| formula | symmetry | system | method | result |
|---|---|---|---|---|
| monoclinic Ga3AlO6 | Cm, No. 8 | +1.5% shear strain between [100] and [010] | DFT (PBEsol) | strain-induced change in total energy 0.704 meV/atom; shearing stress 1.480 GPa |
| monoclinic BaO6BrCl | Cc, No. 9 | +1.6% biaxial strain in the (010) plane | MACE-MPA-0+D3(BJ) (machine-learned potential) | strain-induced change in total energy 1.449 meV/atom; mean in-plane stress (negative in compression) 0.805 GPa |
| CdZnTe2 | R3m | -2.25% biaxial strain in the (0001) plane, other dimensions held | bond-order (force field) | strain-induced change in total energy 8.850 meV/atom; mean in-plane stress (negative in compression) -2.225 GPa |
| orthorhombic W3Ag2 | Fmmm, No. 69 | +2.4% biaxial strain in the (100) plane | EAM (force field) | strain-induced change in total energy 15.71 meV/atom; mean in-plane stress (negative in compression) 6.013 GPa |
| tetragonal ZrNbN2 | P4/mmm, No. 123 | +0.75% uniaxial strain along [100] | PET-MAD-S 1.6 (machine-learned potential) | strain-induced change in total energy 0.488 meV/atom; axial stress under uniaxial loading (tensile positive) 1.699 GPa |
| trigonal LuInGa2O6 | P-3m1, No. 164 | -2% biaxial strain in the (0001) plane | DFT (PBEsol) | strain-induced change in total energy 8.616 meV/atom; mean in-plane stress (negative in compression) -6.029 GPa |
| hexagonal WMoSe4 | P-6m2, No. 187 | -2.25% uniaxial strain along [0001], other dimensions held | GFN1-xTB (tight binding) | strain-induced change in total energy 2.720 meV/atom; axial stress under uniaxial loading (tensile positive) -2.161 GPa |
| monoclinic MgBiSbSe4 | C2/m, No. 12 | +2% uniaxial strain along [100] | DFT (PBE) | strain-induced change in total energy 1.410 meV/atom; axial stress under uniaxial loading (tensile positive) 0.814 GPa |
| CuS | P42/mmc | +1.6% uniaxial strain along [100], other dimensions held | MACE-MPA-0 (machine-learned potential) | strain-induced change in total energy 1.368 meV/atom; axial stress under uniaxial loading (tensile positive) 1.503 GPa |
| tetragonal Cd2TeSe | P-4m2, No. 115 | -4.5% biaxial strain in the (001) plane, other dimensions held | bond-order (force field) | strain-induced change in total energy 39.24 meV/atom; mean in-plane stress (negative in compression) -5.027 GPa |
| carbon | - | isolated sheet, +0.5% biaxial strain in its plane | DFT-LDA | strain-induced change in total energy 1.721 meV/atom; mean in-plane 2D stress (positive = tensile) 2.105 N/m |
| O3-type sodium cobalt oxide | - | -3% uniaxial strain along [0001] | DFT-LDA | strain-induced change in total energy 5.443 meV/atom; axial stress under uniaxial loading (tensile positive) -6.489 GPa |